First-principles data

Q: What does r2SCAN give for Gd5Bi3O12 in Im-3m, cubic?
A: The density is 8.14 g/cm3 and the cohesive energy per atom is 5.83 eV atom⁻¹.

Task: estimate the r2SCAN+rVV10 result for CsCuSnSe3 in C2/c.
Answer: density 5.09 g/cm3, decomposition energy (negative if stable) -3 meV per atom and cohesive energy per atom 3.48 eV atom⁻¹

Q: What does r2SCAN give for GdAg15Al7[BO3(OH)](BO4)7 in P1?
A: The density is 6.09 g/cm3.

Q: What does r2SCAN give for Ta2Si in I4/mcm?
A: The density is 13.48 g/cm3, the decomposition energy (negative if stable) is -4 meV per atom, the cohesive energy per atom is 7.47 eV atom⁻¹ and the electronic density of states at the Fermi level N(EF) is 0.47 per eV per atom.
When Ta2Si (I4/mcm) is measured, the density is 13.554 g/cm³ (X-ray).

Q: What does r2SCAN+U give for Cs6InGaNb8W8O48 in P1, triclinic?
A: The density is 5.79 g/cm3 and the decomposition energy (negative if stable) is 29 meV per atom.

Q: What does r2SCAN give for CaCoN in P42/mmc, tetragonal?
A: The density is 4.20 g/cm3, the decomposition energy (negative if stable) is -21 meV per atom and the cohesive energy per atom is 4.58 eV atom⁻¹.

Q: What does r2SCAN give for Ba7Mg2Au10 in Immm, orthorhombic?
A: The density is 8.66 g/cm3, the decomposition energy (negative if stable) is 7 meV per atom, the cohesive energy per atom is 3.49 eV atom⁻¹ and the electronic density of states at the Fermi level N(EF) is 0.61 per eV per atom.

Task: estimate the PBEsol result for Ti3Ta2Ir3O in P63/mcm, hexagonal.
Answer: density 13.91 g/cm3, decomposition energy (negative if stable) 85 meV per atom and electronic density of states at the Fermi level N(EF) 0.49 per eV per atom

Q: What does r2SCAN give for NdEuON in P4/mmm?
A: The density is 8.21 g/cm3, the decomposition energy (negative if stable) is 19 meV per atom and the electronic density of states at the Fermi level N(EF) is 0.57 per eV per atom.

Task: estimate the r2SCAN result for ErIr3B in Pm-3m.
Answer: density 17.18 g/cm3, decomposition energy (negative if stable) 36 meV per atom and electronic density of states at the Fermi level N(EF) 0.46 per eV per atom

Q: What does r2SCAN give for PdAl3F12 in P-1, triclinic?
A: The density is 3.91 g/cm3, the decomposition energy (negative if stable) is 45 meV per atom and the cohesive energy per atom is 4.82 eV atom⁻¹.

Task: estimate the LDA result for TiNb4S9 in P63/mmc, hexagonal.
Answer: density 4.69 g/cm3, decomposition energy (negative if stable) 86 meV per atom and electronic density of states at the Fermi level N(EF) 0.58 per eV per atom